First-principles data

We ran DFT-r2SCAN on rock-salt BaTe and found that its a-axis length is 7.063 Å, its ρ_calc is 4.995 g/cm^3, its mean distance to the closest neighbouring atom is 3.531 Å and its average distance d_avg from Te to the 6 nearest atoms is 3.531 Å. In the lab, it shows a = 7 Å (cF8) and a density of 5.13 g/cm³ (298 K). When CdZn2Se3 [Imm2] (at 2 GPa) is calculated with DFT-r2SCAN, the a-axis length is 4.049 Å, the unit cell dimension b is 12.21 Å, the c is 5.787 Å, the ρ_calc is 5.572 g/cm^3, the mean distance to the closest neighbouring atom is 2.459 Å and the minimum first-shell distance around Se is 2.426 Å.